Computed values

With PBEsol, we obtain for monoclinic Ga3 S4 (No. 12) a computed band gap of 0.00 eV.

With HSE06+D3(BJ), we obtain for monoclinic C2H8FN4O4P (No. 9) (at a pressure of 3 GPa) a computed band gap of 6.55 eV.

Calculations on cubic F6 Ga1 Li1 Tl2 (No. 225) with PBEsol yield a computed band gap of 4.12 eV.

With r2SCAN, we obtain for tetragonal Al4 Rh1 Sc1 Sn1 (No. 123) ((100) plane strained biaxially by -0.5%) a volume of 17.7 Å³ per atom.

With PBEsol, we obtain for trigonal Co2 Ge3 Pd5 Si1 (No. 156) (at the lattice parameters of Ni5Co2SiGe3) a density of states within about 0.4 eV of the Fermi level of 0.433 states/eV per atom.

With PBEsol+SOC, we obtain for trigonal Ag3 Pr1 Sb2 (No. 164) a density of states within about 0.2 eV of the Fermi level of 1.287 states/eV per atom, a largest spin moment on one atom of 1.965 μB and a largest orbital moment on one atom, in size of 2.002 μB.

With rVV10, we obtain for monoclinic C16H28N2O2Zn (No. 5) a computed smallest direct gap of 2.730 eV.

With PBEsol, we obtain for orthorhombic Ag1 Te2 Zn1 (No. 38) a density of 6.175 g/cm³, a mean distance to the nearest neighbour of 2.631 Å, a lattice constant a of 8.695 Å, a lattice constant b of 8.636 Å and a lattice constant c of 12.27 Å.

Calculations on ZrMn2 Laves phase (ferromagnetic order) with rev-vdW-DF2 yield a volume of 14.0 Å³ per atom.

With PET-OMat-S (machine-learned potential), we obtain for tetragonal Ru2 W1 Zn1 (No. 123) a formation energy of -0.08 eV per atom.

With PBEsol+DMFT, we obtain for trigonal Co3 Ga2 Mn1 (No. 164) (at a pressure of 1.5 GPa) a largest lasting moment of a d shell in the paramagnet of 3.350 μB and a largest instantaneous moment of a d shell of 3.548 μB.

Calculations on tetragonal Co2 Fe5 Ni1 (No. 139) ((001) plane strained biaxially by +2%) with r2SCAN yield a density of states within about 0.2 eV of the Fermi level of 0.578 states/eV per atom, a spin polarisation near the Fermi level of -55.42 %, a largest spin moment on one atom of 3.012 μB and a mean in-plane stress, positive in tension of 5.490 GPa.